Simulation summary

Calculations on the Ni-decorated bcc Mo Σ11(113)[1-10] symmetric tilt GB (1.01 solute atoms per nm²) with DFT (PBEsol) (remark: the same calculation in r2SCAN missed its lab check) yield a segregation energy from its most stable site in bulk Mo (negative if bound) (most stable site) of -1.40 eV.